DFT results

According to PET-OMat-S (machine-learned potential), a Ta-for-Nb substitution (site 3 of 7) in Ti3Nb13 (Amm2) (1 of 26 replaced) has a substitution energy of 0.01 eV.
At the OFR2 level, a Te-for-Sb substitution in Sr2SbBr (R-3m) (1 of 7 replaced) (remark: doubtful: it includes the strain energy of another functional's geometry) shows a substitution energy of -0.81 eV.
At the MS0 level, a C-for-O substitution in zircon ScVO4 (1 of 24 replaced) (remark: doubtful: it includes the strain energy of another functional's geometry) shows a substitution energy of 8.22 eV.
According to PET-OMat-S (machine-learned potential), a Tl-for-Pb substitution (site 2 of 2) in Cs3RbCd2Pb2 (Pm) (1 of 8 replaced) has a substitution energy of 0.54 eV.
According to PET-OMAD-S (machine-learned potential), a Cu-for-Ag substitution (next to 12 Ag) in NiAg7 (Fm-3m) (1 of 28 replaced) has a substitution energy of 0.20 eV.
According to LDA, a P-for-Te substitution in AgBiTe2 (R-3m) (1 of 14 replaced) (remark: doubtful: it includes the strain energy of another functional's geometry) has a substitution energy of 0.85 eV.
At the SevenNet-l3i5 (machine-learned potential) level, a Sn-for-Ge substitution (site 7 of 7) in Ge7Si5C2 (R3m) (1 of 21 replaced) shows a substitution energy of 0.67 eV.
At the r2SCAN level, a Li-for-Ga substitution in Zr2GaC (R3m) (1 of 7 replaced) shows a substitution energy of 1.85 eV.
According to LDA, a F-for-O substitution (site 4 of 8) in NbWV2O8 (Cm) (1 of 24 replaced) (remark: doubtful: it includes the strain energy of another functional's geometry) has a substitution energy of 0.89 eV.
At the r2SCAN+rVV10 level, a Cu-for-Al substitution in B20 PdAl (1 of 16 replaced) shows a substitution energy of 1.77 eV.
At the HSE06 level, a Ta-for-Sc substitution in MgLaSc2Pd4 (R-3m) (1 of 8 replaced) shows a substitution energy of 2.00 eV.
According to r2SCAN+D3(BJ), a P-for-Se substitution in 1T-SnSe2 (1 of 18 replaced) has a substitution energy of 2.05 eV.
According to BEEF-vdW, a N-for-O substitution (site 1 of 3) in Rb2NaMnO4 (P21/m) (1 of 16 replaced) (remark: doubtful: it includes the strain energy of another functional's geometry) has a substitution energy of 3.55 eV.
According to HSE06, Ga substituting for Al in Zr3Ta2AlC2 (P3m1) (1 in 4) has a substitution energy of -0.13 eV.
At the MACE-MPA-0 (machine-learned potential) level, a Ge-for-Pt substitution (next to 3 Pt and 3 Te) in Pt2Te3 (C2/m) (1 of 12 replaced) shows a substitution energy of 0.95 eV.
According to r2SCAN+rVV10, Sn substituting for Si in CaLaGaSi (Amm2) (1 in 7) has a substitution energy of -0.12 eV.
According to PBEsol, a Sb-for-Si substitution in V3Mo3Si2 (R32) (1 of 8 replaced) has a substitution energy of 1.59 eV.
According to HSE06, Cd substituting for Ca (12-fold site) in Ca3Pd9B2Sn (P-3m1) (1 in 6) (remark: doubtful: it includes the strain energy of another functional's geometry) has a substitution energy of 1.12 eV.
At the r2SCAN level, a Lu-for-La substitution in fergusonite LaNbO4 (C2/c) (1 of 4 replaced) shows a substitution energy of 0.42 eV.
According to r2SCAN, a H-for-O substitution in YVO4 (I41/amd) (1 of 24 replaced) (remark: doubtful: it includes the strain energy of another functional's geometry) has a substitution energy of 4.84 eV.
According to mBEEF, a Ga-for-Sn substitution in RbSnBi (P63mc) (1 of 8 replaced) (remark: doubtful: it includes the strain energy of another functional's geometry) has a substitution energy of 0.55 eV.
At the r2SCAN level, an Al-for-vanadium substitution in CrVO4-type InVO4 (1 of 6 replaced) (remark: doubtful: two programs disagree under PBEsol) shows a substitution energy of 3.79 eV.
At the MS-B86bl level, a substitutional vanadium dopant (site 2 of 3) in open-framework Si (Si24) (1 of 36 replaced) (remark: doubtful: it includes the strain energy of another functional's geometry) shows a substitution energy of 2.84 eV.
According to PET-OMat-S+D3(BJ) (machine-learned potential), a Nb-for-Zr substitution (site 1 of 3) in HfZr3S7Se (P3m1) (1 of 9 replaced) has a substitution energy of 2.08 eV.